First-principles data

rhombohedral PbHgS2 (R-3m, #166), 8 GPa by PET-OMAD-S (machine-learned potential) => lowest optical phonon at the zone centre (negative if imaginary) 73.95 cm⁻¹
NiCuAl6 (P-6m2) by PET-OMat-S (machine-learned potential) => lowest optical phonon at the zone centre (negative if imaginary) -105.3 cm⁻¹